First-principles data

compound	case	functional	θ_max(N–Ti–S) [degrees]
gaseous Ti(NMe2)3(SMe)⁻	doublet, anion of: tris(dimethylamido)(methanethiolato)titanium	ωB97X-D3(BJ)	112